First-principles data

Formula & Symmetry & Method & Heat of formation [eV/atom] \\
\hline
K$_4$Cu$_3$O$_6$ & C2/m & DFT (r2SCAN) & -1.20 \\
Li3CuO2 & Cmme & r²SCANh & -1.60 \\
brownmillerite Sr$_2$MnGaO$_5$ & - & r²SCAN+U+rVV10 & -2.66 \\
Cs$_3$Na$_2$In$_3$Br$_{12}$ & P$\bar{4}$m2 & DFT (r2SCAN) & -1.48 \\